Computed values

Calculations on a (11-20)-oriented surface of GaInSb2 (space group P3m1, trigonal) (4.4 Å thin film) with DFT-LDA yield an electron affinity of 4.0 eV.

Calculations on a nanosheet of BiSbSe3 (space group R3m, rhombohedral) (3 ML) with DFT-LDA yield an electron affinity of 5.3 eV.

With DFT (PBE), we obtain for the (010) surface of Pd4Co2Si3 (space group Amm2) (15.5 Å film) an E_vac − E_F of 4.6 eV.

With r2SCAN meta-GGA, we obtain for a (001)-oriented surface of C54-titanium disilicide (10.7 Å thin film) a calculated bandgap energy of 0.0 eV. In experiments on bulk TiSi2 (face-centred orthorhombic, Fddd), the band gap is 0 eV (a metal, no gap).